Simulation summary

Within DFT-r2SCAN, an O atom (bonded to 4 Zn at 1.93 to 2.02 Å) in amorphous mixed oxide of indium, gallium and zinc in the atomic proportions 1:1:4 (no defects, quench #1) (remark: such values missed their lab check; a learned potential made the glass) is found to have a ¹⁷O quadrupole coupling constant (C_Q) of -2.67 MHz and an EFG asymmetry parameter η of 0.87.

An O atom (bonded to 1 Ga and 2 Zn at 1.82 to 1.93 Å) in amorphous InGaZnO4 (defect-free, quenched sample 1) was studied in LAK on r2SCAN geometries (remark: such values missed their lab check; a learned potential made the glass), where its ¹⁷O quadrupole coupling constant (C_Q) equals 4.52 MHz.

An O atom (neighbours Ga at 1.81 Å (which has 4 O), Zn at 2.04 Å (4 O), Zn at 2.14 Å (4 O), In at 2.15 Å (6 O); 2.49 Å from the defect) at interstitial H (charge -1; as H on metal; nearest metals Zn at 1.7 Å, Zn at 1.7 Å, Ga at 2.5 Å, Zn at 3.0 Å and Ga at 3.2 Å) in amorphous In-Ga-Zn oxide (In:Ga:Zn = 1:1:2) was studied in LAK on r2SCAN geometries (remark: such values missed their lab check; a learned potential made the glass; usually not the lowest form at this charge; the sign means little, as η is near 1), where its ¹⁷O quadrupole coupling constant (C_Q) equals 3.80 MHz and its EFG asymmetry parameter η equals 0.99.

Within LAK on r2SCAN geometries, an O atom (bonded to 3 In; 3.38 Å from the defect) at an O vacancy (charge +2; the missing O was bonded to 4 In; nearest metals In at 2.4 Å, In at 2.5 Å, In at 2.6 Å, In at 3.1 Å and In at 3.2 Å) in amorphous In-Ga-O with In:Ga = 3:1 (remark: such values missed their lab check; a learned potential made the glass; includes a lasting rearrangement of the glass) is found to have a ¹⁷O quadrupole coupling constant (C_Q) of 4.78 MHz.

An O atom (bonded to 4 In; 3.21 Å from the defect) at interstitial H (charge +1; as a hydroxyl; nearest metals In at 2.6 Å, In at 2.6 Å, In at 2.7 Å, In at 3.2 Å and In at 3.5 Å) in amorphous mixed oxide of indium, gallium and zinc in the atomic proportions 4:1:1 was studied in LAK on r2SCAN geometries (remark: such values missed their lab check; a learned potential made the glass; the structure isn't a minimum in HSE06), where its ¹⁷O quadrupole coupling constant (C_Q) equals -1.67 MHz.

An O atom (bonded to 3 Ga; 3.80 Å from the defect) at an O vacancy (charge +2; the missing O was bonded to 1 In and 2 Ga; nearest metals Ga at 1.7 Å, Ga at 2.1 Å, In at 2.8 Å, Zn at 3.0 Å and Ga at 3.4 Å) in amorphous mixed oxide of indium, gallium and zinc in the atomic proportions 1:4:1 was studied in DFT-r2SCAN (remark: such values missed their lab check; a learned potential made the glass), where its ¹⁷O quadrupole coupling constant (C_Q) equals 6.45 MHz and its EFG asymmetry parameter η equals 0.31.

Within HSE06 on r2SCAN geometries, an O atom (bonded to 3 In at 2.05 to 2.11 Å) in amorphous In-Ga-Zn oxide (In:Ga:Zn = 5:1:3) (defect-free, quenched sample 4) (remark: such values missed their lab check; a learned potential made the glass) is found to have a ¹⁷O quadrupole coupling constant (C_Q) of 6.26 MHz.

Within r2SCAN with semicore states, an O atom (bonded to 4 In at 2.00 to 2.62 Å) in amorphous mixed oxide of indium, gallium and zinc in the atomic proportions 2:2:1 (no defects, quench #4) (remark: such values missed their lab check; a learned potential made the glass) is found to have a ¹⁷O quadrupole coupling constant (C_Q) of 4.33 MHz.

An O atom (bonded to 4 In; 2.46 Å from the defect) at interstitial H (charge -1; as H on metal; nearest metals In at 1.9 Å, In at 1.9 Å, In at 3.0 Å, In at 3.1 Å and In at 3.4 Å) in amorphous In-Zn-O with In:Zn = 2:1 was studied in HSE06 on r2SCAN geometries (remark: such values missed their lab check; a learned potential made the glass; the structure isn't a minimum in HSE06; usually not the lowest form at this charge), where its ¹⁷O quadrupole coupling constant (C_Q) equals -2.29 MHz.

Within HSE06 on r2SCAN geometries, an O atom (bonded to 4 In; 3.18 Å from the defect) at an O vacancy (charge 0; the missing O was bonded to 3 In; nearest metals In at 1.5 Å, In at 2.0 Å, In at 2.3 Å, In at 3.4 Å and In at 3.6 Å) in amorphous In2O3 (remark: such values missed their lab check; a learned potential made the glass; it may ionize in a larger cell) is found to have a ¹⁷O quadrupole coupling constant (C_Q) of -2.15 MHz.

Within DFT-r2SCAN, an O atom (bonded to 2 In and 1 Zn; 3.53 Å from the defect) at interstitial H (charge -1; as a hydroxyl; nearest metals Zn at 2.6 Å, In at 2.7 Å, In at 2.7 Å, In at 2.8 Å and Zn at 3.0 Å) in amorphous In-Ga-Zn oxide (In:Ga:Zn = 2:1:2) (remark: such values missed their lab check; a learned potential made the glass; metals trap two of the electrons, and in HSE06 such forms are almost never as stable as charge +1; includes a lasting rearrangement of the glass; the sign means little, as η is near 1) is found to have a ¹⁷O quadrupole coupling constant (C_Q) of -5.10 MHz and an EFG asymmetry parameter η of 0.96.

An O atom (bonded to 3 In at 2.03 to 2.14 Å) in amorphous In-Zn oxide (In:Zn = 5:1) (defect-free, quenched sample 2) was studied in LAK on r2SCAN geometries (remark: such values missed their lab check; a learned potential made the glass), where its ¹⁷O quadrupole coupling constant (C_Q) equals 4.85 MHz.

An O atom (bonded to 2 In and 2 Zn; 3.04 Å from the defect) at interstitial H (charge -1; as H on metal; nearest metals In at 1.8 Å, Zn at 1.8 Å, In at 2.8 Å, Zn at 2.8 Å and Zn at 3.0 Å) in amorphous In-Ga-Zn oxide (In:Ga:Zn = 3:1:2) was studied in LAK on r2SCAN geometries (remark: such values missed their lab check; a learned potential made the glass; usually not the lowest form at this charge; includes a lasting rearrangement of the glass), where its ¹⁷O quadrupole coupling constant (C_Q) equals -2.26 MHz.

Within r2SCAN with semicore states, an O atom (bonded to 2 In and 2 Zn at 2.05 to 2.18 Å) in amorphous In-Zn-O with In:Zn = 1:3 (no defects, quench #1) (remark: such values missed their lab check; a learned potential made the glass) is found to have a ¹⁷O quadrupole coupling constant (C_Q) of -1.90 MHz.

Within LAK on r2SCAN geometries, an O atom (bonded to 2 Ga and 1 Zn; to 2 Ga and 2 Zn without the defect; 1.96 Å from the defect) at interstitial H (charge +1; as a hydroxyl; nearest metals Ga at 2.4 Å, Zn at 2.5 Å, In at 2.5 Å, Zn at 2.7 Å and In at 2.7 Å) in amorphous mixed oxide of indium, gallium and zinc in the atomic proportions 4:2:3 (remark: such values missed their lab check; a learned potential made the glass) is found to have a ¹⁷O quadrupole coupling constant (C_Q) of 3.48 MHz.

An O atom (bonded to 3 Ga at 1.84 to 1.97 Å) in non-crystalline Ga2O3 (no defects, quench #3) was studied in LAK on r2SCAN geometries (remark: such values missed their lab check; a learned potential made the glass), where its ¹⁷O quadrupole coupling constant (C_Q) equals 5.18 MHz.

Within DFT-r2SCAN, an O atom (bonded to 2 Ga and 1 Zn; 3.16 Å from the defect) at an O vacancy (charge +2; the missing O was bonded to 3 Ga; nearest metals Ga at 2.0 Å, Ga at 2.2 Å, Ga at 2.4 Å, Zn at 3.1 Å and Ga at 3.1 Å) in amorphous Ga-Zn-O with Ga:Zn = 2:1 (remark: such values missed their lab check; a learned potential made the glass) is found to have a ¹⁷O quadrupole coupling constant (C_Q) of 5.94 MHz and an EFG asymmetry parameter η of 0.79.

An O atom (bonded to 1 In, 1 Ga and 2 Zn; 2.52 Å from the defect) at interstitial H (charge -1; as a hydroxyl; nearest metals Ga at 2.3 Å, Ga at 2.4 Å, Zn at 2.6 Å, Zn at 2.6 Å and Zn at 2.6 Å) in amorphous In-Ga-Zn oxide (In:Ga:Zn = 2:1:1) was studied in LAK on r2SCAN geometries (remark: such values missed their lab check; a learned potential made the glass; it may ionize in a larger cell; metals trap two of the electrons, and in HSE06 such forms are almost never as stable as charge +1), where its ¹⁷O quadrupole coupling constant (C_Q) equals 2.34 MHz.

An O atom (bonded to 3 In and 1 Zn; 3.61 Å from the defect) at interstitial H (charge -1; as a hydroxyl; nearest metals In at 2.6 Å, In at 2.7 Å, In at 2.9 Å, In at 2.9 Å and Ga at 3.2 Å) in amorphous In-Ga-Zn oxide (In:Ga:Zn = 3:2:1) was studied in LAK on r2SCAN geometries (remark: such values missed their lab check; a learned potential made the glass; it may ionize in a larger cell; metals trap two of the electrons, and in HSE06 such forms are almost never as stable as charge +1), where its ¹⁷O quadrupole coupling constant (C_Q) equals 3.45 MHz.

Within DFT-r2SCAN, an O atom (bonded to 2 Ga and 1 Zn at 1.84 to 1.89 Å) in amorphous Ga-Zn-O with Ga:Zn = 1:1 (no defects, quench #1) (remark: such values missed their lab check; a learned potential made the glass) is found to have a ¹⁷O quadrupole coupling constant (C_Q) of 5.86 MHz and an EFG asymmetry parameter η of 0.20.

An O atom (bonded to 4 In; 2.82 Å from the defect) at interstitial H (charge -1; as H on metal; nearest metals In at 1.8 Å, Ga at 2.3 Å, Ga at 2.9 Å, In at 3.0 Å and Ga at 3.2 Å) in amorphous In-Ga oxide (In:Ga = 1:1) was studied in HSE06 on r2SCAN geometries (remark: such values missed their lab check; a learned potential made the glass; usually not the lowest form at this charge; the sign means little, as η is near 1), where its ¹⁷O quadrupole coupling constant (C_Q) equals -2.62 MHz.

Within HSE06 on r2SCAN geometries, an O atom (bonded to 2 Ga and 2 Zn; 2.65 Å from the defect) at an O vacancy holding two H (charge +2; as one H on metal and a hydroxyl; the missing O was bonded to 1 In and 2 Ga; nearest metals Ga at 2.0 Å, In at 2.0 Å, Ga at 2.5 Å, Zn at 3.5 Å and Ga at 3.5 Å) in amorphous In-Ga-Zn oxide (In:Ga:Zn = 2:3:1) (remark: such values missed their lab check; a learned potential made the glass) is found to have a ¹⁷O quadrupole coupling constant (C_Q) of -1.98 MHz.

An O atom (bonded to 3 In and 1 Ga; 2.89 Å from the defect) at interstitial H (charge -1; as H on metal; nearest metals In at 1.8 Å, In at 2.2 Å, In at 2.5 Å, In at 3.0 Å and In at 3.2 Å) in amorphous In-Ga-O with In:Ga = 2:1 was studied in HSE06 on r2SCAN geometries (remark: such values missed their lab check; a learned potential made the glass; usually not the lowest form at this charge; includes a lasting rearrangement of the glass), where its ¹⁷O quadrupole coupling constant (C_Q) equals 4.62 MHz.

Within LAK on r2SCAN geometries, an O atom (bonded to 2 In and 1 Ga at 1.88 to 2.28 Å) in amorphous mixed oxide of indium, gallium and zinc in the atomic proportions 3:1:1 (no defects, quench #2) (remark: such values missed their lab check; a learned potential made the glass) is found to have a ¹⁷O quadrupole coupling constant (C_Q) of 3.45 MHz.